Simulation summary

Task: estimate the r²SCAN result for MgMn4Sc3Ti4O16 in P2/m.
Answer: volumetric mass density 4.25 g/cm³, cohesive energy per atom 6.25 eV per atom and DOS at the Fermi level 0.135 per eV per atom

Task: estimate the r²SCAN result for K3Sc3Po2Se4 in C2/m.
Answer: volumetric mass density 4.72 g/cm³ and cohesive energy per atom 4.06 eV per atom

Q: What does r²SCAN give for trigonal SrB<sub>2</sub>O<sub>3</sub>F<sub>2</sub> in P31m, #157?
A: The volumetric mass density is 4.12 g/cm³, the decomposition energy ΔE<sub>d</sub> (compound minus competing phases) is 16 meV/atom and the cohesive energy per atom is 6.24 eV per atom.

Q: What does r²SCAN give for rhombohedral Sc<sub>2</sub>Hf<sub>8</sub>Sn<sub>2</sub>N<sub>9</sub> in R-3m, #166?
A: The volumetric mass density is 11.28 g/cm³, the decomposition energy ΔE<sub>d</sub> (compound minus competing phases) is 47 meV/atom, the cohesive energy per atom is 6.88 eV per atom and the DOS at the Fermi level is 0.24 per eV per atom.